Computed values

HSE06 run on Ti replacing Zr in the TiN(001)/m-ZrO2(010)/TiN(001) stack with 5.5 additional O per square nanometre, 7-fold O-coordinated site in m-ZrO2, 3.1 Å from the electrode's outermost plane at interface 1, 9.2×10¹³ cm⁻² (remark: one site in one model) finished: electron transfer to the electrode from the defect (QTAIM/Bader), number of electrons = -0.09, Q_Bader(Ti) = 2.41 e
HSE06 run on V_O in TiN(111)/o-Hf0.5Zr0.5O2/TiN(111) with 5.6 excess O/nm², in Hf0.5Zr0.5O2 (orthorhombic), d = 4.0 Å from the outer electrode plane at interface 2, bonded neighbors 2 Hf + 2 Zr, 6.3x10^13 cm^-2 (remark: one site in one model; includes a false magnetism of the electrode) finished: electron transfer to the electrode from the defect (QTAIM/Bader), number of electrons = 0.00, separation of the closest Zr–Hf pair of neighbours across the vacancy = 3.36 Å
r2SCAN run on an O vacancy in a stack of amorphous HfO2 between W(110) electrodes, 4.1 Å from the electrode's outer plane at interface 1, in the amorphous HfO2, at a site bonded to 4 Hf, 8.8×10¹³ per cm² (remark: one site in one model) finished: electron transfer to the electrode from the defect (QTAIM/Bader), number of electrons = 0.69, shortest distance between Hf atoms across the vacancy = 3.58 Å
r2SCAN run on C_O substitution in the TaN(001)/amorphous HfO2/TaN(001) sandwich containing 4.8 extra O per nm², N = 8.0×10¹³ cm⁻², 2.0 Å from the electrode's outermost plane at interface 1, site with 2 Hf and 1 Ta bonds (remark: one site in one model) finished: electron transfer to the electrode from the defect (QTAIM/Bader), number of electrons = -0.56, d_min of the C atom (bond to Ta) = 1.96 Å, Q_Bader(C) = -1.72 e
PBEsol run on interstitial N in a heterostructure of monoclinic HfO2(010) between Pt(111) electrodes, separation of 1.2 Å from the electrode's top atomic plane facing interface 1, areal concentration 9.4×10¹³ cm⁻² (remark: one site in one model) finished: electron transfer to the electrode from the defect (QTAIM/Bader), number of electrons = -0.83, Q_Bader(N) = -0.97 e
HSE06 run on interstitial C in a stack of amorphous Al2O3 between Mo(110) electrodes, 1.3 Å from the electrode's outer plane at interface 1, 8.9×10¹³ per cm² (remark: one site in one model) finished: electron transfer to the electrode from the defect (QTAIM/Bader), number of electrons = -1.02, Q_Bader(C) = -2.01 e
LAK run on La-for-Hf substitution in the Ti3AlC(001)/a-HfO2/Ti3AlC(001) stack, N = 7.2×10¹³ cm⁻², 2.7 Å from the electrode's outermost plane at interface 1, site with 1 Al and 5 O bonds (remark: one site in one model) finished: electron transfer to the electrode from the defect (QTAIM/Bader), number of electrons = -0.17, Q_Bader(La) = 2.04 e
r2SCAN run on V_O in TiN(111)/a-HfO2/TiN(111) with 5.2 additional O/nm², in a-HfO2, 5.5 Å from the outermost atomic plane of the electrode at interface 1, coordinated by 4 Hf, 8.6×10¹³ cm⁻² (remark: one site in one model) finished: electron transfer to the electrode from the defect (QTAIM/Bader), number of electrons = 0.20, shortest distance between Hf atoms across the vacancy = 3.04 Å
HSE06 run on Ti on Al's site in a stack of amorphous Al2O3 between TiN(001) electrodes, 2.0 Å from the electrode's outer plane at interface 1, at a site bonded to 4 O, 8.6×10¹³ per cm² (remark: one site in one model; the defect moves or rebonds away from this site) finished: electron transfer to the electrode from the defect (QTAIM/Bader), number of electrons = -0.05, Q_Bader(Ti) = 1.99 e
LAK run on N at O's lattice site in an m-HfO2(010) stack between Mo(110) electrodes, N = 9.4×10¹³ cm⁻², 1.4 Å from the electrode's outermost plane at interface 1, site with 2 Hf and 2 Mo bonds (remark: one site in one model) finished: electron transfer to the electrode from the defect (QTAIM/Bader), number of electrons = -0.28, Q_Bader(N) = -1.67 e
HSE06 run on F_O in a-Al2O3 between tungsten electrodes with (110) surfaces, N = 8.8×10¹³ cm⁻², 1.9 Å from the electrode's outermost plane at interface 1, site with 1 Al and 3 W bonds (remark: one site in one model; unstable Bader basins) finished: electron transfer to the electrode from the defect (QTAIM/Bader), number of electrons = 0.38, Q_Bader(F) = -0.88 e